Compound & Symmetry & System & Method & Remark & Result \\
\hline
CrCu8(110) slab & I4/mmm, tetragonal & 10.8-Å-thick slab & r2SCAN & doubtful: the result may have an error that comes from the set-up or the analysis & largest local spin magnetic moment μ_spin 3.473 μB \\
ordered GaSe0.5S0.5 & P2/m, monoclinic & nanosheet, number of layers: 2 & rVV10 & - & directionally averaged hole effective mass (harmonic mean) 2.177 mₑ \\
HfCuSn & P31m, trigonal & - & PBEsol & - & density of states within about 0.4 eV of the Fermi energy 0.451 states/eV per atom \\
Zr2Ti3Al & P-62c & neutral Ti-on-Zr antisite, 36-atom cell & r2SCAN & - & average outward breathing displacement of the defect's nearest neighbours -0.038 angstrom; maximum displacement of a host atom from its unrelaxed position 0.073 angstrom \\
double perovskite Ca2CoTeO6(010) slab & - & 11.2-Å-thick slab & rMS-RPBEl & - & E_vac − E_CBM 4.38 eV \\
CdClI & - & Br substituting for Cl in a sheet, 1 in 12 & HSE06 & - & ΔE_sub 0.26 eV \\
NaLiBe2As2 & P-3m1 & - & TPSS & - & electron effective mass 0.39 mₑ \\
Nb2Te & C2/m, monoclinic & - & SevenNet-l3i5 (machine-learned potential) & - & volume per atom 21.4 Å^3/atom \\
Zr3NbPd2 & P4/mmm, tetragonal & - & PET-OMat-S (machine-learned potential) & - & volume per atom 19.3 Å^3/atom \\
YNiZn11 & P-1, triclinic & neutral Zn monovacancy (next to 10 Zn), 26-atom simulation cell, with respect to the elemental phases & WC & doubtful: it includes the strain energy of another functional's geometry & energy of formation 1.39 eV \\
CoAg4Cu3 & P3m1 & - & MACE-MPA-0 (machine-learned potential) & - & enthalpy of formation 0.21 eV per atom \\
Hf4NiAl & P4/mcc & (101) surface, 8.1 Å film & PBEsol & - & density of states within about 0.2 eV of the Fermi energy 1.080 states/eV per atom \\
Rh2PtIn & I4/mmm, tetragonal & neutral In monovacancy, periodic cell with 32 atoms & v2-sregTM & - & density of states within about 0.4 eV of the Fermi energy 1.127 states/eV per atom \\
TiTa5Al2C4 & P-3m1 & - & HSE06 & - & density of states within about 0.4 eV of the Fermi energy 0.190 states/eV per atom \\
In4TeS3 & Pm & Ge substituting for In (site 3 of 4), 6.25% Ge & r2SCAN & - & M_tot per cell 1 μB; largest local spin magnetic moment μ_spin 0.170 μB \\
RuTlTeO6 & P312, trigonal & neutral He in an interstitial position, periodic cell with 27 atoms & HSE06 & - & M_tot per cell 3.155 μB; largest local spin magnetic moment μ_spin 1.154 μB \\
ordered Sn0.5Ge0.5 & C2/m, monoclinic & - & PBEsol & - & density of states within about 0.4 eV of the Fermi energy 0.072 states/eV per atom \\
MgSc3Ru2 & P4/mmm, tetragonal & substitutional Ir impurity at the Ru site, 1-in-8 replacement & TM & doubtful: it includes the strain energy of another functional's geometry & ΔE_sub -0.95 eV \\
Ti3TaNb3C7 & R3m, rhombohedral & substitutional N impurity at the C site (site 5 of 7), 4.76% N doping & HSE12s & - & density of states within about 0.4 eV of the Fermi energy 0.235 states/eV per atom \\
MgCuSb(10-10) slab & P63mc, hexagonal & 11.2-Å-thick slab & r²SCAN+SOC & - & density of states within about 0.2 eV of the Fermi energy 0.164 states/eV per atom \\
ordered InP0.6Sb0.4(100) slab & C2, monoclinic & 14.5-Å-thick slab & HISS+SOC & - & VBM depth below vacuum 4.83 eV \\
W2V2S5Te3 & Pm, monoclinic & neutral W-on-vanadium antisite (5-fold site), periodic cell with 24 atoms & r2SCAN & - & density of states within about 0.4 eV of the Fermi energy 0.426 states/eV per atom \\
Hg5O4Cl2 & Ibam, orthorhombic & neutral Hg monovacancy (site 3 of 3), 44-atom simulation cell, with respect to the elemental phases & SevenNet-0 (machine-learned potential) & - & energy of formation 1.87 eV \\
AgInHfS3(110) slab & Cmcm, orthorhombic & 10.5-Å-thick slab & MS0 & doubtful: it includes the strain energy of another functional's geometry & surface energy per unit area 0.49 J/m² \\